Calculated properties

A vacancy of Ga next to interstitial H in β-Ga2O3 [C2/m] (on the Ga site with 4 O neighbours at a mean 1.84 Å, net spin 1 μB at charge -1 and 0 μB at charge -2, in a metastable form at charge -2) was studied in HSE06 + one-dimensional multiphonon theory (remark: the host also self-traps holes; from an extrapolated curve; other routes probably dominate; such values missed their lab check badly, and real capture can be far faster), where its direct multiphonon-emission cross section for valence-band hole capture at 300 K, q = -2 equals 9.2e-16 cm², its direct multiphonon-emission cross section for valence-band hole capture at 150 K, q = -2 equals 6.7e-16 cm², its direct multiphonon-emission cross section for valence-band hole capture at 450 K, q = -2 equals 1.7e-15 cm², its Cp (300 K, direct multiphonon capture, defect charge q = -2 before capture) equals 5.5e-09 cm³/s and its apparent activation energy Eσ for hole capture at charge -2, from the cross-section near 300 K equals 0.03 eV.
Within DD-r2SCAN + one-dimensional multiphonon theory with HSE06 coupling, the Li–F complex (Li_{Zn}–F_{O}) in InGaZnO4 (IGZO) [P2/m] (ordered cation arrangement, O site bonded to 3 In and 1 Zn at 2.12 Å on average, net magnetization 2 μB (q = +2), 1 μB (q = +1)) (remark: from an extrapolated curve; such values missed their lab check badly, and real capture can be far faster) is found to have a direct multiphonon-emission cross section for valence-band hole capture at 300 K, q = +1 of 3.8e-19 cm².
Within r2SCAN + one-dimensional multiphonon theory with HSE06 coupling, a substitutional In impurity at the Hf site (In_{Hf}) in ferroelectric orthorhombic hafnia (spin-polarized, total moment 1 μB at charge state -2 and 0 μB at charge state -3) (remark: one charge is never the lowest (negative U); the same atoms are lower as another defect; one vibration describes it poorly; such values missed their lab check badly, and real capture can be far faster) is found to have an electron capture cross-section σn at 300 K via direct multiphonon emission, defect charge q = -2 before capture of 1.4e-21 cm².
N on O's site in α-Al2O3 [R-3c] (net spin 1 μB at charge 0 and 0 μB at charge -1) was studied in DD-r2SCAN + one-dimensional multiphonon theory with HSE06 coupling (remark: from an extrapolated curve; other routes probably dominate; such values missed their lab check badly, and real capture can be far faster), where its direct multiphonon-emission cross section for valence-band hole capture at 300 K, q = -1 equals 2.2e-22 cm².
Within HSE06 + one-dimensional multiphonon theory, Al on Si's site next to In on Si's site in diamond cubic Si [Fd-3m] (net spin 0 μB at charge 0 and 1 μB at charge -1) (remark: from an extrapolated curve; such values missed their lab check badly, and real capture can be far faster) is found to have an electron capture cross-section σn at 300 K via direct multiphonon emission, defect charge q = 0 before capture of 3.8e-17 cm², an electron capture cross-section σn at 150 K via direct multiphonon emission, defect charge q = 0 before capture of 1.9e-17 cm², an electron capture cross-section σn at 450 K via direct multiphonon emission, defect charge q = 0 before capture of 4.8e-17 cm², a Cn (300 K, direct multiphonon capture, defect charge q = 0 before capture) of 8e-10 cm³/s and a thermal activation energy of σn near 300 K, electron capture at q = 0 of 0.02 eV.
C in an interstitial position (C_{i}) in ZB gallium arsenide (spin-polarized, total moment 2 μB at charge state 0 and 1 μB at charge state -1) was studied in HSE06 + one-dimensional multiphonon theory (remark: the spin is unsure; one vibration describes it poorly; such values missed their lab check badly, and real capture can be far faster), where its electron capture cross-section σn at 300 K via direct multiphonon emission, defect charge q = 0 before capture equals 1.1e-16 cm², its electron capture cross-section σn at 150 K via direct multiphonon emission, defect charge q = 0 before capture equals 1e-16 cm², its electron capture cross-section σn at 450 K via direct multiphonon emission, defect charge q = 0 before capture equals 1e-16 cm², its Cn (300 K, direct multiphonon capture, defect charge q = 0 before capture) equals 5.4e-09 cm³/s and its thermal activation energy of σn near 300 K, electron capture at q = 0 equals 0.00 eV.
Within DD-r2SCAN + one-dimensional multiphonon theory with HSE06 coupling, the O–H complex (O_{i}–H_{i}) in 4H-silicon carbide [P6_3mc] (total magnetic moment 1 μB for q = 0 and 0 μB for q = -1, metastable configuration at q = 0) (remark: one charge is never the lowest (negative U); from an extrapolated curve; other routes probably dominate; such values missed their lab check badly, and real capture can be far faster) is found to have a direct multiphonon-emission cross section for valence-band hole capture at 300 K, q = -1 of 5.6e-15 cm².
Within HISS + one-dimensional multiphonon theory with HSE06 coupling, Ge on La's site in hexagonal La2O3 [P-3m1] (net spin 1 μB at charge 0 and 0 μB at charge -1, in a metastable form at charge -1) (remark: one charge is never the lowest (negative U); one vibration describes it poorly; the host also self-traps holes; other routes probably dominate; such values missed their lab check badly, and real capture can be far faster) is found to have a direct multiphonon-emission cross section for valence-band hole capture at 300 K, q = -1 of 4.4e-21 cm².
Within r2SCAN + one-dimensional multiphonon theory with HSE06 coupling, the vacancy–Ga complex (Vac_{O}–Ga_{Hf}) in HfZrO4 (HZO) [Pc] (on the O sublattice with 2 Hf and 1 Zr neighbours, average bond length 2.11 Å, total magnetization 1 μB for q = +2 and 0 μB for q = +1) (remark: one charge would lose its carrier to a band; the host also self-traps holes; from an extrapolated curve; such values missed their lab check badly, and real capture can be far faster) is found to have a direct multiphonon-emission cross section for valence-band hole capture at 300 K, q = +1 of 2.6e-22 cm².
Within DD-r2SCAN + one-dimensional multiphonon theory with HSE06 coupling, a substitutional Pd impurity at the Ti site (Pd_{Ti}) in rutile titanium dioxide [P4_2/mnm] (spin-polarized, total moment 2 μB at charge state +2 and 1 μB at charge state +1) (remark: the same atoms are lower as another defect; depends on the cell's size; the host also self-traps holes; from an extrapolated curve; such values missed their lab check badly, and real capture can be far faster) is found to have a direct multiphonon-emission cross section for valence-band hole capture at 300 K, q = +1 of 1.2e-15 cm².
Within DD-r2SCAN + one-dimensional multiphonon theory with HSE06 coupling, the Sn–Fe complex (Sn_{Ga}–Fe_{Ga}) in wurtzite gallium nitride [P6_3mc] (total magnetic moment 5 μB for q = +1 and 4 μB for q = 0, metastable configuration at q = 0) (remark: other routes probably dominate; such values missed their lab check badly, and real capture can be far faster) is found to have an electron capture cross-section σn at 300 K via direct multiphonon emission, defect charge q = +1 before capture of 2e-16 cm².